According to MS1, tetragonal NaGaS₂ [I4/mcm] has a hole mass (harmonic mean over directions) of 0.954 m_e.
At the DFT (r2SCAN) level, tetragonal Ca₃AsIBr₂ [P4/mmm] shows a formation energy of -2.0 eV/atom.